Calculated properties

[GGA-PBEsol] Ni8 Ti1 (#139), (100) face, 3.7 Å thick layer: work function = 4.7 eV
[HSE] B4 Sc1 V1 (#191), (11-20) face, 9.1 Å thick layer: work function = 4.6 eV